Calculated properties

Within B3LYP-D4/C-PCM, the aqueous cleavage of the Si-O bond of Si(CH3)3-OSi(OH)3 (a cluster model of a silylated oxide or low-k film) by water (3 further explicit waters, in pure water, direct path with no adduct) (remark: this method missed its lab check) is found to have a Gibbs free energy at 25 °C of the upper point relative to the lower point (points taken from the ωB97M-V barrier) of 146.6 kJ/mol.
Within PBEsol on rescaled r2SCAN geometries, a freestanding 0.47 nm thick membrane with (111) surface orientation, made of Ag [No. 225] (2 atomic layers) (remark: this method missed its lab check on elements' work functions) is found to have a workfunction ϕ of 4.72 eV.